Calculated properties

r²SCAN+rVV10 gives beta-tetraphosphorus pentasulfide a bulk modulus B of 14 GPa.